With ωB97X-D3(BJ), we obtain for gaseous Ru(C2H4)(CO)4⁻ (doublet, in loosely held pieces, anion of: tetracarbonyl(ethylene)ruthenium) a Hirshfeld charge on Ru of 0.08 e and a Hirshfeld spin on Ru of 0.29.